DFT results

Compound & Space group & System & Functional & Δz above the unrelaxed top layer of the terrace [Å] & Closest W-Ir contact [Å] \\
\hline
iridium (Ir) & No. 225 & W impurity on the (111) surface, W adsorbed at a terrace fcc site, one atom every 8.1 Å along the step direction, unreconstructed stepped (332) surface with 12.5 Å wide terraces separated by close-packed, {111}-microfaceted B steps & DFT-PBEsol & 1.73 & 2.35 \\